{"formula": "HFeS2", "sg": "Cmcm, No. 63", "xc": "GGA-PBEsol", "remark": "doubtful", "ΔHf [eV/atom]": -0.3}
{"formula": "Ta4Ag", "sg": "I4/mmm, No. 139", "xc": "GGA-PBEsol", "ΔHf [eV/atom]": 0.2}
{"formula": "Ga2PBr", "sg": "P4/mmm", "xc": "SevenNet-0 (machine-learned potential)", "ΔHf [eV/atom]": 0.0}
{"formula": "VCoP2S6", "sg": "C2, No. 5", "xc": "rVV10", "ΔHf [eV/atom]": -0.5}
{"formula": "TiMoN", "sg": "I4_1md, No. 109", "xc": "DFT-LDA", "remark": "doubtful: it includes the strain energy of another functional's geometry", "ΔHf [eV/atom]": -1.1}
{"formula": "Hf3Sn2Se6Te4", "sg": "P3m1, No. 156", "xc": "PBE+D3(BJ)", "ΔHf [eV/atom]": -0.8}
{"formula": "Cd3S2Se", "sg": "P2/m, No. 10", "xc": "PET-OMat-S (machine-learned potential)", "ΔHf [eV/atom]": -0.5}
{"formula": "Ag2H2PCl", "sg": "Amm2", "xc": "PBE+D3(BJ)", "ΔHf [eV/atom]": 0.1}
{"formula": "W2SeS6O3", "sg": "Cmmm, No. 65", "xc": "GGA-PBE", "ΔHf [eV/atom]": -0.3}
{"formula": "Ge11Si3", "sg": "Cm, No. 8", "xc": "GGA-PBEsol", "ΔHf [eV/atom]": 0.0}
{"formula": "Ta2Ti2CN3", "sg": "Pmm2, No. 25", "xc": "PET-MAD-S 1.6 (machine-learned potential)", "ΔHf [eV/atom]": -1.4}
{"formula": "HfTiSO", "sg": "P3m1", "xc": "SCAN", "ΔHf [eV/atom]": -2.0}